| Compound | System | Method | Result |
|---|---|---|---|
| c-Si | Au on a lattice site adjacent to a H interstitial, charge -1, C1 but nearly Cs symmetry, atom: the defect's H, with 1 Au as neighbours | r2SCAN meta-GGA | largest eigenvalue of the on-site force-constant matrix (all other atoms held fixed) 13.6 eV/Å²; intermediate principal value of the onsite force-constant tensor Φii (all other atoms clamped) 0.80 eV/Å²; on-site force constant along the softest direction (all other atoms fixed) 0.78 eV/Å²; decrease in harmonic zero-point energy on replacing hydrogen with deuterium 51 meV |
| 4H-SiC | C antisite on the Si site adjacent to an O interstitial, 4H polytype, charge 0, C1 symmetry, atom: the defect's C, with 4 C as neighbours | r2SCAN meta-GGA | largest eigenvalue of the on-site force-constant matrix (all other atoms held fixed) 32.0 eV/Å²; intermediate principal value of the onsite force-constant tensor Φii (all other atoms clamped) 22.2 eV/Å²; on-site force constant along the softest direction (all other atoms fixed) 19.9 eV/Å² |